Calculated properties

| compound | space group | system | functional | remark | result | measured |
|---|---|---|---|---|---|---|
| PdTa2S4Te2 | No. 12 | - | DFT (LDA) | - | computed band gap 0.00 eV | - |
| Zn2Ta4SO11 | No. 6 | - | DFT (PBEsol) | - | computed widest gap near the Fermi level 2.273 eV; computed gap between filled and empty levels 2.273 eV | - |
| InGa5As3Sb3 | Cm | - | hybrid DFT (HSE06) | - | computed widest gap near the Fermi level 0.662 eV; computed gap between filled and empty levels 0.662 eV | - |
| VW2B2 | No. 127 | - | SG4 | - | density of states within about 0.4 eV of the Fermi level 0.463 states/eV per atom | - |
| IrRhZnGa | F-43m | - | SevenNet-l3i5 (machine-learned potential) | - | volume 14.0 Å³ per atom | - |
| ZrTi2VN4 | F222 | neutral V vacancy, 32-atom cell, from the pure elements | PET-OMat-S (machine-learned potential) | - | defect formation energy 1.09 eV | - |
| La2RuSi | R3m | (11-20) surface, 8.4 Å film | r²SCAN+SOC | - | work function 3.04 eV | - |
| ScGaN2 | C2/m | (010) surface, 7.7 Å film | PET-OMAD-S (machine-learned potential) | doubtful: the cell's symmetry or starting geometry may have kept it from a lower structure | surface energy 2.42 J/m² | - |
| Ag6NiRh2Au3 | Cmmm | - | DFT (r2SCAN) | - | density 12.79 g/cm³; mean distance to the nearest neighbour 2.782 Å; lattice constant a 3.943 Å; lattice constant b 11.89 Å; lattice constant c 8.320 Å; mean distance from Ni to its 12 nearest neighbours 2.791 Å | - |
| zinc silicate(100) | No. 121 | 7.1-Å-thick slab | DFT (r2SCAN) | - | computed smallest direct gap 3.269 eV | bulk Zn2SiO4 (willemite, R-3): band gap = 5.4 eV |
| cadmium indate | No. 141 | Nb(In) center, 1/8 substitution | PBEsol+DMFT | - | largest lasting moment of a d shell in the paramagnet 0.949 μB; largest instantaneous moment of a d shell 1.516 μB | - |
| Ruddlesden-Popper Sr3Fe2O7 | - | H(O) center (site 1 of 3), 1/28 substitution | DFT (r2SCAN) | doubtful | spin polarisation near the Fermi level 32.05 % | - |
| Au2Cu8Ge(110) | No. 12 | 9.6-Å-thick slab | hybrid DFT (HSE06) | doubtful: it includes the strain energy of another functional's geometry | surface energy 1.20 J/m² | - |
| BiSbSSeTe | No. 6 | - | rev-vdW-DF2 | - | volume 29.5 Å³ per atom | - |
| Pb3Zr2TiO9 | No. 156 | Li(i)^{×} center, supercell size: 30 atoms, reference: pure elements | r²SCAN+rVV10 | doubtful: it includes the strain energy of another functional's geometry | defect formation energy 0.04 eV | - |
| RuRh(0001) | No. 164 | 17.1-Å-thick slab | DFT (PBEsol) | - | density of states within about 0.2 eV of the Fermi level 1.038 states/eV per atom | - |
| Zr2S3 | No. 12 | - | hybrid DFT (HSE06) | - | density of states within about 0.2 eV of the Fermi level 0.400 states/eV per atom | - |
| Ni3O4 | Cmmm | neutral Ni vacancy (site 2 of 2), 28-atom cell | DFT (r2SCAN) | doubtful | mean outward shift of the defect site's first shell of neighbours 0.101 Å; largest shift of a host atom 0.130 Å | - |
| La4Y2O9 | Cm | neutral La vacancy (site 1 of 4), 30-atom cell | hybrid DFT (HSE06) | - | mean outward shift of the defect site's first shell of neighbours 0.244 Å; largest shift of a host atom 0.785 Å | - |
| CaCo2SiGe | No. 107 | - | DFT (PBEsol) | - | density of states within about 0.4 eV of the Fermi level 0.521 states/eV per atom | - |
| Pt4Pd3Sb | C2/m | - | HSEsol | - | density of states within about 0.4 eV of the Fermi level 0.649 states/eV per atom | - |
| Ti2NbSb | - | (110) film, ~10 Å thick, indexed on the ordered crystal's axes | DFT (r2SCAN) | - | work function 4.28 eV | - |
| Ni2SeS3 | No. 164 | sheet, layer count 1 | optB88-vdW | doubtful: it includes the strain energy of another functional's geometry | energy of formation -0.26 eV per atom | - |
| chalcopyrite copper indium sulfide | No. 122 | Ge(Cu) center, 1/8 substitution | DFT (PBEsol) | - | substitution energy 2.16 eV | - |
| HfZr3S3Se5 | Cm | Bi substituting for Zr (next to 2 S and 4 Se), 1 in 6 | r²SCANh | doubtful: the moment doesn't fit the electron count, so bands are partly filled on this k-mesh | computed widest gap near the Fermi level 0.885 eV; computed gap between filled and empty levels 0.000 eV; net spin moment of the cell 0.503 μB; largest spin moment on one atom 0.062 μB | - |
| TiMo5PtAl | No. 25 | Al(Ti)^{×} center, supercell size: 32 atoms, reference: pure elements | DFT (r2SCAN) | - | defect formation energy 0.53 eV | - |
| HfZr3Se8 | No. 166 | - | r²SCAN+D3(BJ) | - | mean electron mass 0.42 electron masses | - |
| SrZn4O5 | C2/m | - | DFT (r2SCAN) | - | mean distance from Zn to its 5 nearest neighbours 2.135 Å | - |
| InGa3Al4P8 | No. 160 | V(P)^{×} center (site 8 of 8), cell size N_atoms = 48 | r²SCAN+rVV10 | doubtful | computed widest gap near the Fermi level 0.645 eV | - |
| Ca2Cu3ZnGa4 | No. 115 | V(Ga)^{×} center (site 1 of 3), supercell size: 30 atoms, reference: pure elements | DFT (r2SCAN) | - | defect formation energy 1.57 eV | - |
| Ag3Te(10-11) | No. 194 | 10.6-Å-thick slab | DFT (r2SCAN) | - | computed band gap 0.00 eV | - |
| MgSc5Cu4Ni2 | No. 8 | - | r²SCAN+rVV10 | - | density of states within about 0.4 eV of the Fermi level 0.634 states/eV per atom | - |